Calculated properties

r2SCAN+rVV10 run on LiSrSb [Pnma], at 300 K finished: lattice heat conductivity = 3.5 W/m·K, isotopically pure κph = 3.5 W/m·K, κ_lat (grain size 100 nm) = 2.6 W/m·K, lattice thermal diffusivity = 2.4 mm²/s, volumetric specific heat at constant volume = 1.43 MJ/(m³ K), heat-capacity-weighted mean anharmonic linewidth relative to frequency (%) = 1.9
DFT-r2SCAN run on CaAg2V4O12 [P4/nbm], at 600 K finished: lattice thermal conductivity κL in the a direction = 1.2 W/m·K, LTC along the b-axis = 1.2 W/m·K, lattice thermal conductivity along [001] = 1.1 W/m·K